Simulation summary

| Formula | System | Theory | Remark | Result |
|---|---|---|---|---|
| bimolecular gas-phase exchange Co(CH2CHCH2)(CO)3 + BCl3 → CoCl(CO)3 + BCl2CH2CHCH2 | - | PW6B95-D3(BJ) on a saddle from the learned potential OrbMol-v2 | not checked against measurements; DFT didn't confirm this saddle | transition-state electronic energy relative to the separated reactants (triplet path) 84.6 kJ/mol |
| gas-phase abstraction NbH3Cp2 + O → NbH2Cp2 + OH | - | r2SCAN-D4 on a saddle from the learned potential OrbMol-v2 | not checked against measurements; DFT didn't confirm this saddle | transition-state electronic energy relative to the separated reactants (triplet path) -8.5 kJ/mol |
| gas-phase conversion of WH2Cl4 to WH3Cl3 via protonolysis by H2 with release of HCl | - | PW6B95-D3(BJ) on a saddle from the learned potential OrbMol-v2 | not checked against measurements; DFT didn't confirm this saddle | transition-state electronic energy relative to the separated reactants (singlet path) 71.0 kJ/mol |
| bimolecular gas-phase insertion step SiF2 + RuCl4 → Ru(SiClF2)Cl3 | - | PW6B95-D3(BJ) on a saddle from the learned potential OrbMol-v2 | not checked against measurements; DFT didn't confirm this saddle; a ground state's spin is unsure | transition-state electronic energy relative to the separated reactants (singlet path) -15.6 kJ/mol |
| gas-phase conversion of Zr(CH3O)3Cl to Zr(CH3O)4 via protonolysis by CH3OH with release of HCl | - | ωB97M-V on a saddle from the learned potential OrbMol-v2 | not checked against measurements; DFT didn't confirm this saddle | transition-state electronic energy relative to the separated reactants (singlet path) 20.0 kJ/mol |
| gas-phase abstraction MoCp2Cl2 + H → MoCp2Cl + HCl | - | PBE0-D3(BJ) on a saddle from the learned potential OrbMol-v2 | not checked against measurements; DFT didn't confirm this saddle | transition-state electronic energy relative to the separated reactants (doublet path) 22.7 kJ/mol |
| the gas-phase ligand exchange HfI4 + Al(C2H5)3 → Hf(C2H5)I3 + Al(C2H5)2I | - | r2SCAN-D4 on a saddle from the learned potential OrbMol-v2 | not checked against measurements; DFT didn't confirm this saddle | transition-state electronic energy relative to the separated reactants (singlet path, step 2 of 2) -46.5 kJ/mol |
| gas-phase ligand exchange Pt(CH3)2(cod) + Al(N(CH3)2)3 → Pt(N(CH3)2)(CH3)(cod) + Al(N(CH3)2)2(CH3) | cod: 1,5-cyclooctadiene | ωB97M-V on a saddle from the learned potential OrbMol-v2 | not checked against measurements; DFT didn't confirm this saddle | transition-state electronic energy relative to the separated reactants (singlet path) -7.4 kJ/mol |
| bimolecular gas-phase exchange Ta(CH3)3Cl2 + Zn(C2H5)2 → Ta(C2H5)(CH3)2Cl2 + Zn(C2H5)(CH3) | - | PBE0-D3(BJ) on a saddle from the learned potential OrbMol-v2 | not checked against measurements; DFT didn't confirm this saddle | transition-state electronic energy relative to the separated reactants (singlet path, step 1 of 2) 29.7 kJ/mol |
| gas-phase oxidative addition Ir(C2H4)Cp + Cl2 → Ir(C2H4)CpCl2 | - | ωB97M-V on a saddle from the learned potential OrbMol-v2 | not checked against measurements; DFT didn't confirm this saddle | transition-state electronic energy relative to the separated reactants (singlet path) -124.1 kJ/mol |
| the gas-phase protolysis NbH3Cp2 + N2H4 → NbH2(NH2NH)Cp2 + H2 | - | PBE0-D3(BJ) on a saddle from the learned potential OrbMol-v2 | not checked against measurements; DFT didn't confirm this saddle | transition-state electronic energy relative to the separated reactants (singlet path) 197.0 kJ/mol |
| gas-phase conversion of Rh(NH2)3F3 to Rh(NH2)4F2 via protonolysis by NH3 with release of HF | - | PW6B95-D3(BJ) on a saddle from the learned potential OrbMol-v2 | not checked against measurements; DFT didn't confirm this saddle; spin-contaminated | transition-state electronic energy relative to the separated reactants (doublet path) 81.4 kJ/mol |
| bimolecular gas-phase exchange InF3 + SnCl4 → InClF2 + SnCl3F | - | ωB97M-V on a saddle from the learned potential OrbMol-v2 | not checked against measurements; DFT didn't confirm this saddle | transition-state electronic energy relative to the separated reactants (singlet path, step 2 of 2) -93.9 kJ/mol |
| bimolecular gas-phase insertion step SiF2 + IrH(CO)4 → Ir(SiHF2)(CO)4 | - | ωB97M-V on a saddle from the learned potential OrbMol-v2 | not checked against measurements; DFT didn't confirm this saddle | transition-state electronic energy relative to the separated reactants (singlet path) 175.4 kJ/mol |